compound & symmetry & theory & energy of mixing from AgCdGaSe3 and CuCdGaSe3 in the Cm structure [meV/atom] \\
\hline
CuAgCd$_2$Ga$_2$Se$_6$ & P1, no. 1 & r²SCAN+rVV10 & 5.191 \\